First-principles data

PBEsol on HSE06 geometries gives a Re atom occupying a Si lattice site (Re_Si) in 4H-silicon carbide (4H polytype, charge +2, spin 1/2, on the quasi-cubic site of Si, about C1 symmetry, nucleus: Si with 4 C at 1.87 to 1.94 Å, 3.18 Å from the atom with the most spin) (remark: the isotropic part lacks core polarization) a ²⁹Si isotropic hyperfine coupling constant of -29.2 MHz and an axial component b of the ²⁹Si hyperfine tensor (A∥ = a + 2b) of -2.82 MHz. HSE gives the Au-Li pair (Au_Si–Li_i) in silicon-I (charge +1, spin 3/2, about C3v symmetry, nucleus: Si with 3 Si at 2.34 Å and 1 Au at 2.42 Å, 2.42 Å from the atom with the most spin) (remark: the ground state is unsure; the isotropic part lacks core polarization) a ²⁹Si isotropic hyperfine coupling constant of -10.9 MHz and an axial component b of the ²⁹Si hyperfine tensor (A∥ = a + 2b) of -10.8 MHz.